DFT results

Formula	Symmetry	Functional	Calculated Eg [eV]
NaZnNb3O9	Cc	PBE0	3.98
AlCl3O3	P63/m	r²SCAN+D4	3.09
RbICl2	R-3m	r²SCAN+rVV10	2.30
In3AlSe4	R3m	HSE06	1.42